trigonal strontium digermanide was studied in r²SCAN+rVV10, where its elastic shear modulus equals 34 GPa and its elastic modulus equals 84 GPa.